{"compound": "clean TiN(100) surface", "system": "RuO4 adsorbed on a full inhibitor layer of pivalic acid (bound by tBuCOOH → C5H9O2* + ½ H2; 3.9 per nm²), 1.78 nm² surface unit cell, gas-phase pressure of 10 Pa", "method": "transition-state theory on rev-vdW-DF2//r2SCAN+rVV10", "remark": "not checked against measurements; each molecule is taken to wait as the bound ion; its electronic state is in doubt; the adsorbed precursor is ionized, so this holds only at about one per cell; the reference layer relaxed to a lower form; with estimated vibrations", "log10 of the equilibrium fractional coverage by the intact molecule at 250 °C, ignoring reactions": -3.6}
{"compound": "amorphous Al2SiO5 network", "system": "reaction Si-O + HF → Si-F + H-O of one molecule with one Si-O bond, at a representative 1.7 Å Si–O bond, with the attacked Si coordinated by 4 O, and the leaving O by 2 Si and 1 Al at 92° and 139° to that bond", "method": "r2SCAN+rVV10", "remark": "this method missed its lab check on reaction energies; a learned potential made the glass; other bonds change too; the search is unsure in glasses with a metal; includes a lasting rearrangement of the glass", "product-state energy with the free molecule plus empty glass as the zero of energy (negative = more stable) [eV]": -0.17}
{"compound": "unsupported 6-cation-layer HfO2 (001) slab cleaved from the monoclinic P21/c phase", "system": "H2O coverage of 3 per 26 Å² on each side", "method": "r2SCAN+rVV10", "remark": "the same calculation in HSE06 missed its lab check; some molecules are loosely bound and turn easily; sensitive to the arrangement of H; the k-mesh can miss a band edge", "ionization energy (IE) from the bulk VBM to the mean vacuum level of the two faces [eV]": 7.01}
{"compound": "dissociation of adsorbed AlH3(N(CH3)3) into adsorbed AlH2(N(CH3)3) and an adsorbed H atom on the (0001) surface of Ru", "method": "optB88-vdW//rev-vdW-DF2", "remark": "this method puts whole depositions too far uphill", "ΔE_rxn (species adsorbed separately) [eV]": 0.01}
{"compound": "CH3C(CH2)CH3 adsorbed on Al/Ni-terminated NiAl(110)", "method": "detailed balance with unit sticking on optB88-vdW//rev-vdW-DF2", "remark": "the same calculation in rev-vdW-DF2 missed its lab check on binding energies", "common logarithm of the desorption rate coefficient k_des in s⁻¹ at 200 °C": 10.2, "common logarithm of the desorption rate coefficient k_des in s⁻¹ at 300 °C": 11.1, "common logarithm of the desorption rate coefficient k_des in s⁻¹ at 400 °C": 11.7}
{"compound": "short-circuited TaN(111)/wz-Zn0.67Mg0.33O(0001)/TaN(111) heterostructure with each electrode terminated by its Ta plane", "system": "monodomain ordered-alloy slab of 8 cation planes, minority cations forming zigzag chains, NaCl-structure TaN strained to be commensurate with the slab", "method": "PBEsol on r2SCAN+rVV10 geometries", "remark": "the same calculation in HSE06 missed its lab check; an interface reacted; carriers spilled into the film in r2SCAN+rVV10, so barriers and fields reflect a pinned band edge, not the interface", "n-type Schottky barrier with polarisation pointing away from the interface [eV]": -0.22, "electron SBH at the interface on the head side of the polarization vector [eV]": -0.64, "EF − EV at the interface that the polarisation points away from [eV]": 1.85, "hole Schottky barrier height with polarization pointing toward the interface [eV]": 2.27}
{"compound": "NH2/H-terminated Si(100)-(2×1) (one of each per dimer, all NH2 on the same side of the dimer row)", "system": "band of the Hf-N stretch of NH bonded to Hf and Si (mixed with the skeletal bend at Si bonded to N and three Si; one mode per cell) at the reacting site after the step N-H* + HfCl4 → N-HfCl3* + HCl, cell area 1.2 nm²", "method": "r2SCAN+rVV10", "remark": "the product may have lower forms", "bond length averaged over the stretching bonds [Å]": 2.000, "Cartesian interatomic force constant along the bond [eV/Å²]": 17.6, "portion of the band attributable to the stated motion [%]": 51}
{"compound": "amorphous Si3N4, surface groups: 4.3 NH2/nm² + 4.3 NH/nm²", "system": "reaction N-H* + Ru(EtCp)2 → N-Ru(EtCp)* + EtCpH (Ru(EtCp)2 = bis(ethylcyclopentadienyl)ruthenium) at a full inhibitor layer of butanoic acid (bound by nPrCOOH + NH2* → C4H7O2* + NH3; 4.3 per nm²), less one molecule per cell,, 1.16 nm² surface unit cell, gas-phase pressure of 10 Pa", "method": "transition-state theory on r2SCAN+rVV10", "remark": "not checked against measurements; an unconfirmed saddle; its edge-sharing tetrahedra may be unusually reactive; one patch of a glass that a learned potential made; the separated products may be too high; the slab has a lower form; with estimated vibrations", "log10 of the net rate per site in s⁻¹ at 150 °C, ignoring competing reactions": -39.6, "log10 of the net rate per site in s⁻¹ at 250 °C, ignoring competing reactions": -32.3, "log10 of the net rate per site in s⁻¹ at 350 °C, ignoring competing reactions": -27.3}
{"compound": "first transition state in the aqueous cleavage of the Ga-O bond of Ga(OH)2(H2O)-OGa(OH)2(H2O) (a cluster model of Ga2O3) by two HF", "system": "3 further explicit waters, etchant at 1 mol/L, its parts already together, a path on which the metal first binds the new group; at this point: Ga-F forms", "method": "B3LYP-D4/C-PCM", "r(Ga–O_leaving) [Å]": 1.876, "imaginary frequency magnitude [cm^-1]": 97, "length of the partially formed Ga-F bond [Å]": 2.680, "∠(forming bond, bond to LG) [deg]": 167}
{"compound": "amorphous Al2O3 with 7.2 OH/nm²", "system": "reaction O-H* + Mo(NMe2)4 → O-Mo(NMe2)3* + HNMe2 (Mo(NMe2)4 = tetrakis(dimethylamido)molybdenum) at a full inhibitor layer of aniline (bound by aniline + OH* → C6H6N* + H2O; 4.5 per nm²), less one molecule per cell,, 1.11 nm² supercell", "method": "rev-vdW-DF2//r2SCAN+rVV10", "remark": "not checked against measurements; from a constrained structure, not a true saddle; one patch of a glass that a learned potential made; the slab has a lower form", "transition-state level, with the zero of energy at the separated reactants [eV]": 4.66, "ΔE‡ (from the adsorbed state) [eV]": 5.27, "ETS(inhibited) − ETS(uninhibited), each at its best site [eV]": 5.55}
{"compound": "bare (110) face of tungsten", "system": "reaction butanal → C4H7O* + H* (by C-H scission), 1.13 nm² supercell", "method": "RPBE//r2SCAN+rVV10", "remark": "not checked against measurements", "ΔE, separated reactants → adsorbed products, annealed surface [eV]": -1.25}
{"compound": "5-atom Ir cluster on the bare IrO2(110) surface", "system": "lowest-energy geometry found, no chemical reaction with the support", "method": "r2SCAN+rVV10", "remark": "this method missed its lab check; may include a change of the surface itself; the thin slab distorts", "Eb/n relative to isolated adatoms (positive = attractive) [eV]": 1.72, "energy required to detach a single atom from the cluster onto the bare surface as an isolated adatom [eV]": 2.32}
{"compound": "low quartz (silicon dioxide)", "system": "nearest-neighbor Zr_Si–V_O pair, charge +1, spin 1/2, about C1 symmetry, nucleus: Zr with 3 O at 1.89 Å, part of the defect, 3.03 Å from the atom with the most spin", "method": "DD-PBE0 on HSE06 geometries", "remark": "this charge is never the stable one; the isotropic part is numerically unsure by about 3 MHz; the isotropic part lacks core polarization", "a_iso(⁹¹Zr) [MHz]": -264}
{"compound": "the aqueous equilibrium [WO2Cl2(OH)(H2O)]⁻ ⇌ [WO2Cl2(OH)2]²⁻ + H⁺", "method": "LC-ωPBE-D3(BJ)/SMD//B3LYP-D4 with no outer waters and a literature proton hydration energy", "remark": "the same calculation in ωB97M-V/SMD missed its lab check; the method's mean absolute error on like measurements is 4.1 log units", "−log Ka at 25 °C": 6.1}
{"compound": "monoclinic (P21/c) HfO2 with Co on 6.25% of the cation sites and compensating vacancies on 3.12% of the O sites", "system": "stress-free, one quasi-random Hf30Co2O62 cell", "method": "r2SCAN+rVV10", "remark": "not checked against measurements", "shortest edge length of the pseudo-cubic unit cell [Å]": 5.101, "intermediate-length cell edge in the pseudocubic setting [Å]": 5.159, "maximum pseudocubic lattice parameter [Å]": 5.268}
{"compound": "ionizing electron–W(OH) collision yielding OH⁺ + W + 2e in the gas phase", "method": "PBE0-D3(BJ)//ωB97X-D3(BJ)", "remark": "not checked against measurements; includes a large, rough spin-orbit shift; a ground state's spin is unsure", "thermochemical onset at 0 K [eV]": 17.03}
{"compound": "amorphous InGaZnO4 of low density (5.53 g/cm³)", "system": "Ga atom (bonded to 4 O; 3.07 Å from the defect) at an O vacancy holding two H (charge +2; as one H on metal and a hydroxyl; the missing O was bonded to 4 In; nearest metals In at 2.3 Å, In at 2.3 Å, In at 2.3 Å, In at 2.6 Å and Ga at 3.6 Å)", "method": "LAK on r2SCAN geometries", "remark": "such values missed their lab check; a learned potential made the glass", "⁷¹Ga quadrupole coupling C_Q (eQV_zz/h) [MHz]": 16.1}
{"compound": "an intermediate of the gas-phase ligand exchange Rh(cod)Cp + AlH3 → RhH(cod) + AlH2Cp", "system": "singlet, with both the old and the new bonds; cod: 1,5-cyclooctadiene", "method": "ωB97X-D3(BJ)", "entropy difference ΔS vs. free reactants (298 K, 1 bar) [J/(mol K)]": -152.6, "length of the extra rhodium-aluminum bond connecting the two reaction partners [Å]": 2.60, "Mayer bond order of the additional Rh–Al bond between the two reactants": 0.42, "Hirshfeld partial charge summed over the first reactant's atoms [e]": 0.19}
{"compound": "surface decomposition of Co(CO)* to Co* + CO* on the mixed Co/Si termination of CoSi(100)", "method": "harmonic transition-state theory on rev-vdW-DF2", "remark": "this method missed its lab check on barriers; no saddle, as the path falls straight to the products", "log10(kf/s⁻¹) at 200 °C": 7.7, "log10(kf/s⁻¹) at 300 °C": 8.4, "log10(kf/s⁻¹) at 400 °C": 9.0, "log10(k_rev/s⁻¹) at 300 °C, per site at unit coverages": 9.2}
{"compound": "the gas-phase reaction AlH2(iPr-amd) → AlH2(CH3) + CH3CH(CH3)NC(CH3)NCHCH3", "system": "iPr-amd: N,N'-diisopropylacetamidinate", "method": "optB88-vdW//PBE0-D3(BJ)", "remark": "the same calculation in ωB97M-V missed its lab check on main-group barriers; the saddle lies below the separated products; a bond opens before this saddle, over an unknown barrier", "activation enthalpy at 298 K (one step) [kJ mol⁻¹]": 202.5}
{"compound": "amorphous phase of In-Ga-Zn-O with 3:1:1 cation stoichiometry", "system": "In atom (bonded to 5 O; 3.48 Å from the defect) at an O vacancy holding two H (charge 0; as two H on metals; the missing O was bonded to 1 In and 3 Zn; nearest metals Zn at 1.9 Å, Zn at 2.1 Å, In at 2.1 Å, Zn at 2.8 Å and Zn at 3.3 Å)", "method": "r²SCAN", "remark": "not checked against measurements; a learned potential made the glass; with the core hole its sign may differ", "initial-state ΔBE(In 1s) vs. the In mean in the defect-free film [eV]": 0.11, "initial-state chemical shift of the In 1s XPS binding energy from the same atom's defect-free value [eV]": -0.05}
{"compound": "oxidation of the Ge–Si bond in the SiGe cluster model Ge(SiH3)(OH)2-SiH3 by HO2⁻ in water", "system": "2 additional explicit water molecules, 1 M etchant, stepwise oxidation", "method": "ωB97M-V/C-PCM//B3LYP-D4", "remark": "this method missed its lab check; the change with temperature is unreliable; another path, with a much lower barrier, may be taken instead; ωB97M-V's barriers for Ge and SiGe are far above those from measured etch rates", "log10 of the Eyring rate constant per bond (s⁻¹) at 80 °C and 1 M etchant": 6.4}
{"compound": "HF-induced Si–C bond scission in Si(OSiH3)2(OH)–CH3 (low-k OSG cluster model) in water", "system": "extra explicit waters: 3, etchant: 1 M, mechanism: associative", "method": "ωB97M-V/SMD//B3LYP-D4", "remark": "this method missed its lab check", "gas-phase electronic contribution to the activation free energy at 25 °C [kJ mol⁻¹]": 104.5, "contribution of implicit solvation to the free energy of activation at 25 °C [kJ mol⁻¹]": 0.0, "zero-point component ΔE_ZPE of the Gibbs activation energy at 25 °C [kJ mol⁻¹]": 7.1, "thermal enthalpy term ΔH‡_therm of the Gibbs energy of activation at 25 °C [kJ mol⁻¹]": -4.4, "entropic contribution (−TΔS‡) to the Gibbs free energy of activation at 25 °C [kJ mol⁻¹]": 64.6}
{"compound": "amorphous phase of In-Ga-Zn-O with 2:1:1 cation stoichiometry", "system": "O atom (bonded to 2 In, 1 Ga and 1 Zn at 1.90 to 2.32 Å), quenched sample no. 2, free of defects", "method": "r²SCAN", "remark": "such values missed their lab check; a learned potential made the glass", "nuclear quadrupole coupling constant C_Q of ¹⁷O [MHz]": -2.06, "ηQ": 0.72}